Computed values

W₂IrAg intermetallic (Pmm2) | GGA-PBE | formation energy from the elements 0.24 eV atom⁻¹
ZrVN₂ (zirconium vanadium nitride) (P6̄m2) | GGA-PBEsol | formation energy from the elements -1.43 eV atom⁻¹